α-cristobalite SiO2(101) slab terminated by 4.9 single Si–OH groups per nm² of surface, etch step (*O)3Si(SH) + HCl(g) → (*O)2SiCl(SH) + *OH (HCl breaking the Si-O back bond), simulation box with 1.63 nm² in-plane area by r²SCAN+rVV10 (remark: charges from the smooth valence density) → net Bader charge on the O atom involved in the reaction at the transition state -1.52 e, net Bader charge on the Si atom involved in the reaction at the transition state 3.00 e, net Bader charge on the Cl atom involved in the reaction at the transition state -0.72 e, net Bader charge on the H atom involved in the reaction at the transition state 0.68 e
reaction Ta(N(CH3)2)4(NH3)* → Ta(N(CH3)2)4* + NH3* on N-terminated ε-TaN(10-11) by optB88-vdW//rev-vdW-DF2 (remark: this method puts whole depositions too far uphill) → ΔE_rxn (species adsorbed separately) -1.75 eV
w-AlN:Sc with Sc at 41.7% of cation sites, cell and ions relaxed to zero stress, one Al28Sc20N48 SQS cell, single ferroelectric domain by r²SCAN+rVV10 (remark: uncertain, as one strain is very soft) → piezoelectric strain coefficient d31 -14.4 pm/V, piezoelectric strain coefficient d15 -2.0 pm/V
SiFClI + Cl channel of gas-phase SiFCl2I dissociation by PBE0-D3(BJ)//ωB97X-D3(BJ) (remark: not checked against measurements) → bond cleavage energy at 0 K 4.55 eV
gas-phase dissociative ionization e⁻ + Zr(MeCp)2 → Zr(MeCp) + MeCp⁺ + 2 e⁻ by PBE0-D3(BJ)//ωB97X-D3(BJ) (remark: not checked against measurements; a ground state's spin is unsure) → thermodynamic energy threshold E_thr at 0 K 12.56 eV
OH-terminated α-Al2O3(0001) with 15.3 bridging OH nm⁻², band of the bend of OH bonded to two Al (the 2nd highest in wavenumber of 4 such; 2 modes per cell) at the reacting site before the step O-H* + SiMe3Cl → O-SiMe3* + HCl, computational cell 1.4 nm² in area by PBEsol (remark: such values missed their lab check in r2SCAN+rVV10) → intensity-weighted ⟨ν̃_harm⟩ 889 cm-1
gas-phase dissociation CMe4 → tBu + CH3, parent molecule: neopentane by ωB97M-V//ωB97X-D3(BJ) (remark: not checked against measurements) → bond cleavage energy at 0 K 3.66 eV
amorphous Ga-Zn-O with Ga:Zn = 5:1, O atom (bonded to 2 Ga and 1 Zn; 2.14 Å from the defect) at an O vacancy (charge +2; the missing O was bonded to 3 Ga; nearest metals Ga at 2.3 Å, Ga at 2.3 Å, Ga at 2.6 Å, Ga at 2.8 Å and Ga at 3.5 Å) by LAK on r²SCAN geometries (remark: such values missed their lab check; a learned potential made the glass) → ¹⁷O QCC (C_Q) 4.59 MHz
La5B2N6 [C2/m], r2SCAN structure, axes b < c < a by LAK + Boltzmann transport with a constant relaxation time (remark: the same calculation in r2SCAN missed its lab check on Hall coefficients for a constant mean free path; so anisotropic that a polycrystal's value can lie far from the mean) → ordinary Hall effect (OHE) coefficient averaged over orientations at 295 K (weak field, negative for electrons) -23.2 ×10⁻¹⁰ m³/C
Lu-doped polar orthorhombic ZrO2 (Pca2₁) with Lu on 6.25% of cation sites and charge-compensating vacancies on 1.56% of O sites, (001) film, +2% epitaxial strain, one Zr30Lu2O63 SQS supercell by r2SCAN (remark: not checked against measurements) → cell parameter a 5.395 Å, b-axis lattice parameter 5.184 Å, lattice parameter c 5.063 Å
amorphous In-Ga-Zn oxide (In:Ga:Zn = 2:1:1), O atom (bonded to 2 In and 1 Ga; 2.83 Å from the defect) at an O vacancy holding one H (charge -1; as H on metal; the missing O was bonded to 1 In and 2 Ga; nearest metals Ga at 1.9 Å, In at 2.0 Å, Ga at 2.7 Å, Zn at 3.1 Å and Zn at 3.3 Å) by LAK on r²SCAN geometries (remark: such values missed their lab check; a learned potential made the glass; it may ionize in a larger cell; metals trap two of the electrons, and in HSE06 such forms are almost never as stable as charge +1) → ¹⁷O QCC (C_Q) 5.42 MHz
P_Se point defect in unsupported puckered 2D GeSe by rev-vdW-DF2 → most stable charge state for EF at midgap -1 e
amorphous InGaZnO4 generated with a cooling rate of 3 K/ps, O atom (bonded to 3 In and 1 Ga; 3.44 Å from the defect) at an O vacancy holding one H (charge -1; as H on metal; the missing O was bonded to 2 In and 1 Zn; nearest metals In at 1.8 Å, In at 1.8 Å, Zn at 2.0 Å, Ga at 3.0 Å and Ga at 3.4 Å) by LAK on r²SCAN geometries (remark: such values missed their lab check; a learned potential made the glass; metals trap two of the electrons, and in HSE06 such forms are almost never as stable as charge +1) → ¹⁷O QCC (C_Q) -1.86 MHz
an isolated pair of neutral Se and Os atoms, lowest electronic state found, spin-unrestricted by scalar-relativistic LDA (remark: unlike r2SCAN's) → difference between the numbers of majority- and minority-spin electrons at 1.1 Å 0.00, difference between the numbers of majority- and minority-spin electrons at 1.8 Å 0.00, difference between the numbers of majority- and minority-spin electrons at 2 Å 2
HN(CH3)2* ⟶ N(CH3)2* + H* at the Si-terminated (011) facet of PtSi (lattice constants b < a < c) by rev-vdW-DF2 → N-H bond length in the transition state (breaking bond) 1.51 Å, absolute value of the transition-state imaginary frequency, frozen slab 1290 cm-1, net adsorbate charge at the transition state from Bader analysis -0.51 e, zero-point vibrational energy correction to the forward reaction barrier -0.22 eV
decomposition of adsorbed CCHCHCCHO to adsorbed CCHCHC and adsorbed HCO on the Ir(111) surface by RPBE//rev-vdW-DF2 (remark: not checked against measurements) → ΔE_rxn (species adsorbed separately) -0.36 eV
a-In–Ga–Zn–O with cation ratio In:Ga:Zn = 2:1:2, O atom (neighbours Ga at 1.87 Å (which has 5 O), Zn at 1.92 Å (4 O), Zn at 1.98 Å (5 O); 3.32 Å from the defect) at an O vacancy (charge +1; the missing O was bonded to 1 In and 3 Zn; nearest metals In at 2.2 Å, Zn at 2.2 Å, Zn at 2.3 Å, Zn at 2.5 Å and Zn at 3.7 Å) by HSE06 on r²SCAN geometries (remark: not checked against measurements; a learned potential made the glass; it may ionize in a larger cell; this form is never the stable one in HSE06) → ¹⁷O isotropic hyperfine coupling constant -46.2 MHz, principal ¹⁷O HFCC (smallest in magnitude) -40.9 MHz, ¹⁷O hyperfine principal value (intermediate in magnitude) -40.9 MHz, largest-magnitude principal value of the ¹⁷O hyperfine tensor -56.8 MHz
bare, unpassivated (-111) surface of the monoclinic polymorph of HfO2, surface Hf atom (bonded to 6 O, and to N of the adsorbate; 0.9 Å below the adsorbate-free surface's top heavy atom) beside reacted SiH2(NHtBu)2 (split into C4H12NSi (on Hf and O) and C4H10N (on Hf)), adsorbed at a surface density of 0.76 × 10¹⁴ per cm² by r²SCAN ΔSCF on r²SCAN+rVV10 geometries (remark: its lab check passed, but had no case like this; other products may be lower; less sure for a transition metal in a compound) → Hf 4f7/2 binding energy shift relative to the substrate peak 0.27 eV, initial-state term of ΔEB(Hf 4f7/2) relative to the substrate line 0.26 eV, relaxation contribution to the Hf 4f7/2 chemical shift with respect to the substrate peak 0.01 eV
amorphous In-Ga-Zn oxide (In:Ga:Zn = 4:1:1), In atom (bonded to 5 O at 2.04 to 2.33 Å), defect-free, quenched sample 2 by HSE06 on r²SCAN geometries (remark: such values missed their lab check, which had only other elements; a learned potential made the glass) → C_Q (e²qQ/h) of ¹¹⁵In 113 MHz
clean ruthenium (0001) surface, reaction Hf(OtBu)4 → Hf(OtBu)3* + OtBu* (Hf(OtBu)4 = tetrakis(tert-butoxo)hafnium) at a full inhibitor layer of butanal (bound by butanal → C4H7O* + ½ H2; 3.8 per nm²), 1.57 nm² periodic slab, gas held at 10 Pa by transition-state theory on r²SCAN+rVV10 (remark: not checked against measurements; the inhibitors move aside, over an unknown barrier; with estimated vibrations) → log10 of the prefactor of the reaction from the adsorbed state in s⁻¹ at 250 °C 11.8, log10 of the first-order rate constant for reaction of the adsorbed species, in s⁻¹, at 250 °C -16.9
gaseous GeH2Et2, name: diethylgermane by ωB97X-D3(BJ) → Ge(center)–H(ligand) distance 1.545 Å, Ge(center)–C(ligand) distance 1.957 Å, angle subtended at Ge by two C atoms 110 deg, smallest ∠(C–Ge–H) 109 deg, largest C–Ge–H bond angle 110 deg, angle subtended at Ge by two H atoms 108 deg
clean Ge(001)-(2×1), reaction BCl3(g) → BCl2* + Cl* (dissociative adsorption; the two halves go to neighbouring atoms of two dimers in one row) at whichever two nearby dimer atoms give the lowest path (bare Ge and bare Ge), slab model with a 2.56 nm² lateral cell by r²SCAN+rVV10 → zero-point energy correction to the adsorption energy before reaction -0.01 eV, zero-point energy correction to the reaction energy from the separated reactants to the product 0.02 eV
bridged organosilica glass (SiCOH) with 25% CH2 and 75% O bridges (simulated as Si32C16O48H32), one NO molecule by rev-vdW-DF2 on r²SCAN+rVV10 geometries (remark: not checked against measurements; the glass is a bond-switching model; the search can miss sites where the gas takes an electron or reacts; in some cells a lower site may be missing) → incorporation energy at the lowest-energy site (relative to the isolated gas species, negative if bound, median of 5 supercells) -0.29 eV
iron atom replacing molybdenum in a free-standing 2H-MoS2 monolayer by rev-vdW-DF2 → most stable charge state for EF at midgap 0.00 e